formula	functional	remark	log10 of the reverse rate constant in s⁻¹ at 300 °C, per site at unit coverages
the reaction WBr4* → WBr3* + Br* on Si-terminated tetragonal WSi2(112)	harmonic transition-state theory on RPBE//rev-vdW-DF2	the saddle has no imaginary mode on a rigid slab; the saddle is mainly another motion than the bond's breaking; further bonds break past the saddle	-8.7
the reaction Al(CH3CH(CH2)CH3)(N(CH3)2)* → Al(N(CH3)2)* + CH3CH(CH2)CH3* on Al-terminated Al3Ti(110)	harmonic transition-state theory on optB88-vdW//rev-vdW-DF2	the same calculation in rev-vdW-DF2 missed its lab check on barriers; a lower minimum than the products' lies just after the saddle	12.6
SiH3SiHSiH3* dissociation to SiH3SiH* and SiH3* on the silicon-terminated hexagonal MoSi2(10-11) surface	harmonic transition-state theory on r²SCAN+rVV10//rev-vdW-DF2	the same calculation in rev-vdW-DF2 missed its lab check on barriers; the surface itself rearranges; a lower path, on which other bonds change too, may exist; the barrier may be far too high, as the path may not begin at the reactant's lowest pose	-1.7
Zn(C2H5)2F* → Zn(C2H5)F* + C2H5* on Ir(111)	harmonic transition-state theory on optB88-vdW//rev-vdW-DF2	the same calculation in rev-vdW-DF2 missed its lab check on barriers; no saddle, as the path falls straight to the products; a reactant or product has no intact minimum	-1.4